Simulation summary

homogeneous gas reaction WOCl4 + SiH2 → WO(SiH2Cl)Cl3 (bond insertion) / ωB97M-V//ωB97X-D3(BJ) (remark: this method missed its lab check on transition metals' reaction enthalpies) / reaction enthalpy at 298 K: -252.4 kJ/mol / Gibbs energy of reaction at 100 °C and 1 bar: -196.2 kJ/mol / Gibbs energy of reaction at 200 °C and 1 bar: -180.5 kJ/mol / Gibbs energy of reaction at 300 °C and 1 bar: -164.8 kJ/mol / Gibbs energy of reaction at 400 °C and 1 bar: -149.2 kJ/mol
surface reaction Al(CH3)* + H* = Al* + CH4* on the Al/Ni-terminated (110) facet of NiAl / RPBE//rev-vdW-DF2 (remark: this method puts whole depositions too far uphill) / reaction energy (each species adsorbed separately): 0.60 eV
Si-precovered Ru(0001) (15.7 Si per nm²) with adsorbed RuO3, 1.02 nm² of surface per periodic cell / RPBE//rev-vdW-DF2 (remark: the same calculation in rev-vdW-DF2 missed its lab check on clean surfaces; the surface itself rearranges; an adsorbed state may be short-lived; the layer is metastable) / adsorption energy (negative if bound): -4.36 eV / change in adsorption energy from the clean surface (positive if weaker): -0.80 eV
w-aluminum nitride, migration of the C_{N}–V_{N} pair, path: the lowest for long-range travel within one plane, charge +2 / r²SCAN (remark: not checked against measurements) / migration barrier: 3.39 eV
isolated slab with 6 metal-atom layers built from bulk P21/c ZrO2 in the (100) orientation, with 1 adsorbed HCl per face in a 28 Å² surface unit cell / HSE06 on r2SCAN+rVV10 geometries (remark: not checked against measurements) / surface energy (mean of both faces, relative to the crystal and free HCl at 0 K): 0.60 J/m² / energy relative to the bulk monoclinic (P21/c) phase and free HCl at 0 K: 172.5 meV per cation / energy change from the bare film (per HCl taken up, negative if favorable): -1.773 eV
Li and Hf co-doped wurtzite AlN (2.08% and 4.17% of cation sites, respectively), zero pressure, one Al45Hf2LiN48 SQS / r2SCAN+rVV10 / mean Born effective charge of Al (perpendicular to c): 2.55 e / mean Born effective charge of Al (along c): 2.71 e / mean Born effective charge of Hf (perpendicular to c): 3.42 e / mean Born effective charge of Hf (along c): 3.93 e / mean Born effective charge of Li (perpendicular to c): 0.90 e / mean Born effective charge of Li (along c): 0.97 e
amorphous In-Ga mixed oxide with a molar In-to-Ga ratio of 1:1, O atom (bonded to 3 Ga; 3.89 Å from the defect) at an O vacancy holding two H (charge +2; as one H on metal and a hydroxyl; the missing O was bonded to 1 In and 2 Ga; nearest metals In at 2.0 Å, Ga at 2.2 Å, Ga at 2.2 Å, Ga at 3.2 Å and In at 3.3 Å) / HSE06 on r2SCAN geometries (remark: such values missed their lab check; a learned potential made the glass; the structure isn't a minimum in HSE06) / quadrupole coupling C_Q of ¹⁷O: 6.81 MHz
amorphous SiO2 with 4.1 OH/nm², reaction AlMe2(OiPr) → AlC4H10O* + CH3* (AlMe2(OiPr) = isopropoxodimethylaluminium), cell footprint 1.45 nm² / optB88-vdW//r2SCAN+rVV10 (remark: not checked against measurements; one patch of a glass that a learned potential made; the slab has a lower form) / reaction energy (from the separated reactants to the adsorbed products): -2.23 eV
the transition state for diffusion of O into the Al-terminated θ-CuAl2(001) surface, the most weakly bound atom of an adsorbed layer of 9.6 O atoms/nm² (7 per cell), with the others left on the surface, between its most stable site on the surface and that up to 2.15 Å deep / rev-vdW-DF2 (remark: the layer reconstructs the surface, and other reconstructions may be lower; a whole plane shifted sideways, so it may depend on the slab's size) / height of O above the clean surface's top atoms: -0.30 Å / distance from O to the nearest Al: 1.81 Å / distance from O to the nearest Cu: 2.24 Å / distance from O to the nearest other O of the layer: 2.74 Å / Bader charge of O: -1.64 e
wurtzite gallium nitride (space group No. 186), gallium-on-nitrogen antisite (GaN), M_tot = 1 μ_B at q = -1, M_tot = 0 μ_B at q = -2 / HSE06 + one-dimensional multiphonon theory (remark: the carrier changes its orbital on the way; other routes probably dominate; such values missed their lab check badly, and real capture can be far faster) / direct multiphonon capture cross-section at 300 K (electron capture at charge -1): 9.6e-21 cm² / direct multiphonon capture cross-section at 150 K (electron capture at charge -1): 5.3e-22 cm² / direct multiphonon capture cross-section at 450 K (electron capture at charge -1): 3.4e-20 cm² / direct multiphonon capture coefficient at 300 K (electron capture at charge -1): 2.5e-13 cm³/s / activation energy of the capture cross-section near 300 K (electron capture at charge -1): 0.09 eV
formation of SiH3(NH2) and SiF(NH2)2(NHSiH3) from HF and Si(NH2)2(NHSiH3)2 in aqueous solution, pure water as a continuum only, non-dissociated solutes at 1 mol/L / ωB97M-V/C-PCM//B3LYP-D4 (remark: checked against only a few measurements) / Gibbs energy of reaction at 25 °C: -83.5 kJ/mol
Ga2O3 with an amorphous structure, O atom (bonded to 3 Ga; 2.96 Å from the defect) (the lower in coupling of 2 such) at an O vacancy (charge 0; the missing O was bonded to 3 Ga; nearest metals Ga at 1.2 Å, Ga at 1.9 Å, Ga at 2.5 Å, Ga at 3.3 Å and Ga at 3.4 Å) / LAK on r2SCAN geometries (remark: such values missed their lab check; a learned potential made the glass; includes a lasting rearrangement of the glass) / quadrupole coupling C_Q of ¹⁷O: 4.99 MHz
amorphous Ga-Zn mixed oxide with a molar Ga-to-Zn ratio of 5:1, O atom (bonded to 2 Ga and 1 Zn; 3.58 Å from the defect) at an O vacancy (charge +2; the missing O was bonded to 1 Ga and 2 Zn; nearest metals Ga at 2.3 Å, Zn at 2.9 Å, Ga at 2.9 Å, Zn at 2.9 Å and Ga at 3.3 Å) / HSE06 on r2SCAN geometries (remark: such values missed their lab check; a learned potential made the glass) / quadrupole coupling C_Q of ¹⁷O: 5.42 MHz
SrHg (space group No. 221), DFT-r2SCAN optimised crystal structure / PBEsol + Boltzmann transport with a constant relaxation time (remark: the same calculation in r2SCAN missed its lab check on Hall coefficients for a constant mean free path) / ordinary weak-field Hall coefficient at 295 K (negative if electron-like): 0.475 ×10⁻¹⁰ m³/C
CaF2 surface with (111) orientation, reaction Ca(hfac)2* → Ca vacancy + Ca(hfac)2(g) at a top Ca atom (originally bonded to 7 F), simulation cell with a 1.52 nm² cross-section parallel to the surface / ωB97M-V//r2SCAN+rVV10 (remark: not checked against measurements) / desorption energy of the etch product: 4.95 eV
zinc-blende boron phosphide, fluorine incorporated on the phosphorus sublattice (FP), off-site F, q = +1, total spin moment 1 μB / r²SCAN / distance from F to B (the nearest B among the neighbors of F and of its starting site): 1.47 Å / stretching force constant between F and B (the nearest B among the neighbors of F and of its starting site): 13.0 eV/Å² / distance from F to B (the 2nd nearest B among the neighbors of F and of its starting site): 2.47 Å / stretching force constant between F and B (the 2nd nearest B among the neighbors of F and of its starting site): -0.3 eV/Å² / distance from F to B (the 3rd to 4th nearest B among the neighbors of F and of its starting site): 2.51 Å / stretching force constant between F and B (the 3rd to 4th nearest B among the neighbors of F and of its starting site): 0.0 eV/Å²
Si4O5N2 on Si(001), Si dangling bond (backed by three Si, a centre of the Pb family) near the interface, 0.9 Å into the Si from interface 1, total charge 0, reaction: Si-H → bare Si + H on a nearby anion / HISS (remark: one path at one site in one model; the bonds that change differ from those named; the same calculation in HSE06 missed its lab check) / forward barrier: 2.19 eV / reverse barrier: 1.05 eV / reaction energy (final less initial state): 1.14 eV
the reaction CH2C* → CH2* + C* on W(110) / harmonic transition-state theory on optB88-vdW//rev-vdW-DF2 (remark: the same calculation in rev-vdW-DF2 missed its lab check on barriers) / log10 of the forward rate constant in s⁻¹ (200 °C): 0.6 / log10 of the forward rate constant in s⁻¹ (300 °C): 2.8 / log10 of the forward rate constant in s⁻¹ (400 °C): 4.4 / log10 of the backward rate constant in s⁻¹ (300 °C, per site at unit coverages): -0.1
gaseous Sc(OMe)3⁻, doublet, anion of: trimethoxoscandium / ωB97X-D3(BJ) / Sc-O distance (center to ligand): 1.922 Å / O-Sc-O angle: 114 degrees
reaction Pt(Cp)* + H* → Pt* + CpH* on Si-terminated PtSi(011) (axes b < a < c) / RPBE//rev-vdW-DF2 (remark: this method puts whole depositions too far uphill) / reaction energy (each species adsorbed separately): 0.09 eV
reaction N2* → 2 N* on Hf/N-terminated HfN(100) / rev-vdW-DF2 (remark: the program warned about an electronic state; a much lower path may exist; an earlier saddle may be higher) / N-N distance in the transition state (breaking bond): 2.01 Å / magnitude of the transition state's imaginary frequency (rigid slab): 392 cm-1 / net Bader charge on the adsorbate in the transition state: -1.76 e / zero-point correction to the forward barrier: -0.05 eV
low-density a-InGaZnO4 (ρ = 4.75 g/cm³), H atom (neighbours Zn at 1.84 Å (which has 4 O), In at 2.00 Å (5 O), In at 2.07 Å (4 O); nearest O at 2.53 and 2.76 Å; H at 2.19 Å) at an O vacancy holding two H (charge 0; as two H on metals; the missing O was bonded to 2 In, 1 Ga and 1 Zn; nearest metals Zn at 2.0 Å, Ga at 2.4 Å, In at 2.5 Å, In at 2.5 Å and Ga at 3.3 Å) / HSE06 on r2SCAN geometries (remark: such values missed their lab check, which had only other elements; a learned potential made the glass; the sign means little, as η is near 1) / quadrupole coupling C_Q of ²H: -0.035 MHz / field-gradient asymmetry η: 0.97
Sr and Si co-doped wurtzite GaN (8.33% and 8.33% of cation sites, respectively), zero pressure, one Ga40Sr4Si4N48 SQS / r2SCAN+rVV10 (remark: not checked against measurements) / electromechanical coupling kt²: 2.8 %
In2O3 with an amorphous structure, O atom (neighbours In at 2.14 Å (which has 5 O), In at 2.16 Å (5 O), In at 2.18 Å (6 O), In at 2.24 Å (5 O)), defect-free quenched configuration #1, spectral broadening 1 eV, measured ZnO peak used as the energy calibration standard / r2SCAN with a full core hole (remark: not checked against measurements; a learned potential made the glass) / peak cross-section of the O K-edge absorption (1st of 4 peaks): 1.08 Mb / peak cross-section of the O K-edge absorption (2nd of 4 peaks): 0.90 Mb / peak cross-section of the O K-edge absorption (3rd of 4 peaks): 0.35 Mb / peak cross-section of the O K-edge absorption (4th of 4 peaks): 0.33 Mb